First-principles data

crystal	system	theory	remark	result
Al(CH₃CH(CH₃)O)(CH₃)₂ + CH₃CH₂OH → Al(CH₃CH(CH₃)O)(CH₃CH₂O)(CH₃) + CH₄ (gas phase)	-	transition-state theory with Eckart tunneling on ωB97M-V//ωB97X-D3(BJ)	this method missed its lab check on rates; overstated, as the saddle lies below the reactants	log10(k_∞/cm³ molecule⁻¹ s⁻¹) at 100 °C -14.2; log10(k_∞/cm³ molecule⁻¹ s⁻¹) at 200 °C -14.6; log10(k_∞/cm³ molecule⁻¹ s⁻¹) at 300 °C -14.8; log10(k_∞/cm³ molecule⁻¹ s⁻¹) at 400 °C -14.9
amorphous multicomponent oxide with In, Ga and Zn cations in a mole ratio of 2:1:3	O atom (bonded to 1 Ga and 3 Zn; 3.18 Å from the defect) at an O vacancy (charge +2; the missing O was bonded to 3 In and 1 Zn; nearest metals In at 2.3 Å, In at 2.3 Å, In at 2.4 Å, Zn at 2.8 Å and Zn at 3.3 Å)	HSE06 on r2SCAN geometries	such values missed their lab check; a learned potential made the glass	¹⁷O C_Q 2.99 MHz